ZrWSb2Cl2 (space group P-6m2) / LDA / theoretical band gap E_g 0.00 eV